| crystal | theory | remark | reaction barrier measured from the adsorbed reactant [eV] | E$_a$,app (from the gas-phase reactant) [eV] |
|---|---|---|---|---|
| reaction cyclo[CH$_2$CH$_2$CH$_2$CH$_2$CH$_2$CH$_2$]* → cyclo[CH$_2$CH$_2$CH$_2$CH$_2$CH$_2$CH]* + H* on Si-terminated C49-TiSi$_2$(021) (axes a < c < b) | optB88-vdW//rev-vdW-DF2 | the same calculation in rev-vdW-DF2 missed its lab check | 1.49 | 0.98 |